Simulation summary

[PBEsol] Sc2ZrGa (space group Pmmm) (remark: without LO-TO splitting): highest optical phonon frequency at Γ = 217 1/cm
[HSE06] Cs2TeCl2Br4 (space group I4/mmm), on the lattice of Rb2TeCl2Br4 (remark: without LO-TO splitting): highest optical phonon frequency at Γ = 264 1/cm